Calculated properties

Ba2PbSbAs in P21/m was studied in r²SCAN+rVV10, where its occupied As 4p band center relative to the valence band maximum equals -1.44 eV.
Cs3La2BiTe6 in C2/m was studied in r²SCAN+rVV10, where its occupied Bi 6s band center relative to the valence band maximum equals -10.16 eV, its per-atom electron population of the occupied Bi(6p) states equals 2.4, its per-atom electron population of the occupied Te(5s) states equals 1.8, its occupied Te 5s band center relative to the valence band maximum equals -9.57 eV, its per-atom electron population of the occupied Te(5p) states equals 4.8 and its occupied Te 5p band center relative to the valence band maximum equals -1.02 eV.
Within r²SCAN+rVV10, Cs5TlBr6 in C2/m is found to have an occupied Br 4p band center relative to the valence band maximum of -0.87 eV.
Within r²SCAN+rVV10, AuInS2 in P2_1 is found to have an occupied S 3p band center relative to the valence band maximum of -3.27 eV.
Within r²SCAN+rVV10, CsCeNiS3 in Cmcm is found to have an occupied Ni 3d band center relative to the valence band maximum of -1.68 eV, a per-atom electron population of the occupied S(3p) states of 4.7 and an occupied S 3p band center relative to the valence band maximum of -2.90 eV.
GaNb4Te8 in R3m was studied in r²SCAN+rVV10, where its occupied Te 5s band center relative to the valence band maximum equals -11.20 eV, its per-atom electron population of the occupied Te(5p) states equals 4.2 and its occupied Te 5p band center relative to the valence band maximum equals -2.80 eV.
Within r2SCAN meta-GGA, GdMgCuAs2 in P3m1 is found to have an occupied As 4s band center relative to the valence band maximum of -11.18 eV, a per-atom electron population of the occupied As(4p) states of 4.4 and an occupied As 4p band center relative to the valence band maximum of -3.07 eV.
CsBiSnCl6 in P312 was studied in r²SCAN+rVV10, where its occupied Sn 5s band center relative to the valence band maximum equals -4.21 eV, its per-atom electron population of the occupied Sn(5p) states equals 1.3, its per-atom electron population of the occupied Cl(3p) states equals 5.5 and its occupied Cl 3p band center relative to the valence band maximum equals -2.36 eV.
ZnSn2Se4 in C2 was studied in r²SCAN+rVV10, where its occupied Se 4p band center relative to the valence band maximum equals -3.14 eV.
Ba3GaS4Cl in Pnma was studied in r²SCAN+rVV10, where its occupied S 3p band center relative to the valence band maximum equals -1.32 eV, its per-atom electron population of the occupied Cl(3p) states equals 5.8 and its occupied Cl 3p band center relative to the valence band maximum equals -3.04 eV.
Within r²SCAN+U, Ag2UBr6 in R-3 is found to have an occupied Br 4p band center relative to the valence band maximum of -2.26 eV.
Ag2MgSnTe4 in I-4 was studied in r²SCAN+rVV10, where its occupied Te 5s band center relative to the valence band maximum equals -11.16 eV, its per-atom electron population of the occupied Te(5p) states equals 4.7 and its occupied Te 5p band center relative to the valence band maximum equals -2.49 eV.
RbPa2Br11 in I4/mcm was studied in r²SCAN+rVV10, where its occupied Br 4p band center relative to the valence band maximum equals -1.24 eV.
Cs2TlInCl4 in P2/m was studied in r²SCAN+rVV10, where its occupied In 5s band center relative to the valence band maximum equals -2.02 eV, its per-atom electron population of the occupied In(5p) states equals 0.7, its per-atom electron population of the occupied Cl(3p) states equals 5.6 and its occupied Cl 3p band center relative to the valence band maximum equals -2.17 eV.
Within r2SCAN meta-GGA, BaCu2SiSe4 in P3221 is found to have an occupied Se 4p band center relative to the valence band maximum of -3.29 eV.
Within r2SCAN meta-GGA, Ag3InCl6 in P2_1/c is found to have an occupied Cl 3p band center relative to the valence band maximum of -2.76 eV.
Within r²SCAN+rVV10, PtSnS4 in P2/m is found to have an occupied S 3p band center relative to the valence band maximum of -2.88 eV.
Within r²SCAN+rVV10, CsPb3Cl7 in C2/m is found to have an occupied Cl 3p band center relative to the valence band maximum of -1.67 eV.
Within r²SCAN+rVV10, KTlPdBr6 in C2 is found to have an occupied Pd 4d band center relative to the valence band maximum of -1.77 eV, a per-atom electron population of the occupied Br(4p) states of 5.3 and an occupied Br 4p band center relative to the valence band maximum of -2.08 eV.
K3GdCl6 in P2_1/c was studied in r²SCAN+rVV10, where its occupied Cl 3p band center relative to the valence band maximum equals -0.84 eV.
Within r2SCAN meta-GGA, Al5As3S3 in Pmm2 is found to have an occupied S 3p band center relative to the valence band maximum of -3.01 eV.
Within r²SCAN+rVV10, CsLiAc2S4 in Cmcm is found to have an occupied S 3p band center relative to the valence band maximum of -1.08 eV.
Within r²SCAN+rVV10, In4GeSb2Te in I-42m is found to have an occupied Ge 4p band center relative to the valence band maximum of -2.34 eV, a per-atom electron population of the occupied Sb(5s) states of 1.5, an occupied Sb 5s band center relative to the valence band maximum of -9.28 eV, a per-atom electron population of the occupied Sb(5p) states of 3.5, an occupied Sb 5p band center relative to the valence band maximum of -2.45 eV and a per-atom electron population of the occupied Te(5s) states of 1.7.
RbCaAlTe3 in Cmcm was studied in r²SCAN+rVV10, where its occupied Te 5p band center relative to the valence band maximum equals -1.74 eV.
Within r²SCAN+rVV10, CsLaTeCl2 in Cmcm is found to have an occupied Te 5s band center relative to the valence band maximum of -9.30 eV, a per-atom electron population of the occupied Te(5p) states of 4.7, an occupied Te 5p band center relative to the valence band maximum of -0.81 eV, a per-atom electron population of the occupied Cl(3p) states of 5.6 and an occupied Cl 3p band center relative to the valence band maximum of -2.29 eV.
Ca2AgSbSe4 in P2/m was studied in r²SCAN+rVV10, where its occupied Se 4p band center relative to the valence band maximum equals -2.47 eV.
Within r²SCAN+rVV10, Ag2GeTe3 in Cmc2_1 is found to have an occupied Te 5s band center relative to the valence band maximum of -11.43 eV, a per-atom electron population of the occupied Te(5p) states of 4.4 and an occupied Te 5p band center relative to the valence band maximum of -2.87 eV.
KLi2LaCl6 in R3 was studied in r²SCAN+rVV10, where its occupied Cl 3p band center relative to the valence band maximum equals -1.09 eV.
RbCeTiSe4 in P21/m was studied in r²SCAN+rVV10, where its occupied Ti 3d band center relative to the valence band maximum equals -2.58 eV, its per-atom electron population of the occupied Se(4p) states equals 4.6 and its occupied Se 4p band center relative to the valence band maximum equals -2.47 eV.
Within r²SCAN+rVV10, Hg4PaI5 in I4/m is found to have an occupied I 5p band center relative to the valence band maximum of -2.52 eV.
Within r²SCAN+rVV10, Rb2PbZnI6 in R3 is found to have an occupied Zn 3d band center relative to the valence band maximum of -6.71 eV, a per-atom electron population of the occupied I(5p) states of 5.5 and an occupied I 5p band center relative to the valence band maximum of -1.37 eV.
Within r2SCAN meta-GGA, TlCr2V3S8 in Cm is found to have an occupied V 3d band center relative to the valence band maximum of -2.18 eV, a per-atom electron population of the occupied S(3p) states of 4.7 and an occupied S 3p band center relative to the valence band maximum of -3.51 eV.